Calculated properties

When a complex of tungsten substituting for hafnium and a missing oxygen atom in baddeleyite-type hafnium dioxide (3-fold Hf-coordinated O site, mean distance 2.08 Å, total magnetic moment 2 μB for q = -2 and 1 μB for q = -3) is calculated with r2SCAN meta-GGA (remark: the spin is unsure; the host also self-traps holes; such values missed their lab check), the emission linewidth at 0 K for hole capture by the -3 charge state is 0.44 eV.